DFT results

Q: What does PBEsol give for orthorhombic GaInAsSb (Pmm2, #25) (+0.75% (001) biaxial strain)?
A: The strain-induced change in total energy is 0.615 meV per atom and the direction-averaged in-plane stress σ_ip (positive for tension) is 0.568 GPa.